Computed values

According to r2SCAN+U, Mn₂O₅P (space group P-1) has an electron effective mass for density of states calculations of 5.0 m0, a N_C (300 K) of 2.8e+20 per cm³, an energy separation to the next conduction band of the same spin of 0.33 eV, a hole effective mass m_p* of 4.0 m0, a valence band DOS mass of 5.2 m0 and a 300 K effective density of valence-band states N_V of 3e+20 per cm³. At the r2SCAN+U level, dwornikite (NiSO₄·H₂O) shows an electron effective mass for density of states calculations of 42 m0, a N_C (300 K) of 6.8e+21 per cm³, an energy separation to the next conduction band of the same spin of 0.00 eV, a hole effective mass m_p* of 3.7 m0, a valence band DOS mass of 5.9 m0 and a 300 K effective density of valence-band states N_V of 3.6e+20 per cm³. According to DFT (r2SCAN), wadeite-type HfK₂Si₃O₉ has an electron effective mass for density of states calculations of 0.49 m0, a N_C (300 K) of 8.5e+18 per cm³, an energy separation between the two lowest conduction bands of 0.92 eV, a hole effective mass m_p* of 6.2 m0, a valence band DOS mass of 11 m0 and a 300 K effective density of valence-band states N_V of 9.2e+20 per cm³. At the DFT (r2SCAN) level, BaNd2ZnS5 (space group I4/mcm) shows an electron effective mass for density of states calculations of 0.53 m0, a N_C (300 K) of 9.7e+18 per cm³, an energy separation between the two lowest conduction bands of 0.87 eV, a hole effective mass m_p* of 0.83 m0, a valence band DOS mass of 0.80 m0 and a 300 K effective density of valence-band states N_V of 1.8e+19 per cm³. At the r2SCAN+rVV10 level, barium gallium selenide (BaGa₂Se₄) (space group Cccm) shows an electron effective mass for density of states calculations of 0.37 m0, a N_C (300 K) of 5.7e+18 per cm³, an energy separation between the two lowest conduction bands of 1.02 eV, a hole effective mass m_p* of 1.0 m0, a valence band DOS mass of 2.4 m0 and a 300 K effective density of valence-band states N_V of 9.5e+19 per cm³. According to r2SCAN+U, zinc vanadium oxide (Zn₂VO₄) (space group P4₁22) has an electron effective mass for density of states calculations of 14 m0, a N_C (300 K) of 1.4e+21 per cm³, an energy separation to the next conduction band of the same spin of 0.03 eV, a hole effective mass m_p* of 8.1 m0, a valence band DOS mass of 7.5 m0 and a 300 K effective density of valence-band states N_V of 5.1e+20 per cm³. At the r2SCAN+rVV10 level, TcCl₂F₂ (space group Immm) shows an electron effective mass for density of states calculations of 11 m0, a N_C (300 K) of 9.2e+20 per cm³, an energy separation to the next conduction band of the same spin of 0.00 eV, a hole effective mass m_p* of 2.6 m0, a valence band DOS mass of 2.4 m0 and a 300 K effective density of valence-band states N_V of 9.2e+19 per cm³. At the r2SCAN+rVV10 level, C₂₀H₁₄F₂ (space group P2₁/c) shows an electron effective mass for density of states calculations of 5.0 m0, a N_C (300 K) of 2.8e+20 per cm³, an energy separation between the two lowest conduction bands of 0.01 eV, a hole effective mass m_p* of 1.9 m0, a valence band DOS mass of 2.2 m0 and a 300 K effective density of valence-band states N_V of 8e+19 per cm³. At the r2SCAN+rVV10 level, barium gold arsenide (Ba₂AuAs) (space group Fm-3m) shows an electron effective mass for density of states calculations of 0.82 m0, a N_C (300 K) of 1.9e+19 per cm³, an energy separation between the two lowest conduction bands of 0.82 eV, a hole effective mass m_p* of 0.33 m0, a valence band DOS mass of 1.6 m0 and a 300 K effective density of valence-band states N_V of 5.1e+19 per cm³. At the DFT (r2SCAN) level, rubidium niobium molybdenum oxide (RbNbMoO₆) (space group P3) shows an electron effective mass for density of states calculations of 18 m0, a N_C (300 K) of 2e+21 per cm³, an energy separation between the two lowest conduction bands of 0.12 eV, a hole effective mass m_p* of 7.4 m0, a valence band DOS mass of 7.9 m0 and a 300 K effective density of valence-band states N_V of 5.6e+20 per cm³. According to r2SCAN+rVV10, C₆H₁₁ClNO₂Rh (space group P-1) has an electron effective mass for density of states calculations of 7.9 m0, a N_C (300 K) of 5.5e+20 per cm³, an energy separation between the two lowest conduction bands of 0.07 eV, a hole effective mass m_p* of 39 m0, a valence band DOS mass of 16 m0 and a 300 K effective density of valence-band states N_V of 1.7e+21 per cm³. According to r2SCAN+U, SnVP₂O₈ (space group P2₁/m) has an electron effective mass for density of states calculations of 0.67 m0, a N_C (300 K) of 1.4e+19 per cm³, an energy separation to the next conduction band of the same spin of 0.91 eV, a hole effective mass m_p* of 40 m0, a valence band DOS mass of 14 m0 and a 300 K effective density of valence-band states N_V of 1.4e+21 per cm³. At the DFT (r2SCAN) level, LiCmSe2 (space group I41/amd) shows an electron effective mass for density of states calculations of 1.5 m0, a N_C (300 K) of 4.7e+19 per cm³, an energy separation to the next conduction band of the same spin of 0.01 eV, a hole effective mass m_p* of 0.95 m0, a valence band DOS mass of 1.6 m0 and a 300 K effective density of valence-band states N_V of 5e+19 per cm³. At the DFT (r2SCAN) level, cesium calcium tantalum oxide (Cs₂CaTa₂O₇) (space group I4/mmm) shows an electron effective mass for density of states calculations of 1.1 m0, a N_C (300 K) of 2.8e+19 per cm³, an energy separation between the two lowest conduction bands of 0.13 eV, a hole effective mass m_p* of 3.1 m0, a valence band DOS mass of 7.5 m0 and a 300 K effective density of valence-band states N_V of 5.2e+20 per cm³. According to DFT (r2SCAN), ZnMgGeO₄ (space group Imma) has an electron effective mass for density of states calculations of 0.30 m0, a N_C (300 K) of 4.1e+18 per cm³, an energy separation between the two lowest conduction bands of 1.70 eV, a hole effective mass m_p* of 2.1 m0, a valence band DOS mass of 6.6 m0 and a 300 K effective density of valence-band states N_V of 4.2e+20 per cm³. According to r2SCAN+rVV10, silver vanadium sulfide (Ag₃VS₄) (space group P-43m) has an electron effective mass for density of states calculations of 13 m0, a N_C (300 K) of 1.2e+21 per cm³, an energy separation between the two lowest conduction bands of 0.00 eV, a hole effective mass m_p* of 0.77 m0, a valence band DOS mass of 2.0 m0 and a 300 K effective density of valence-band states N_V of 7.2e+19 per cm³.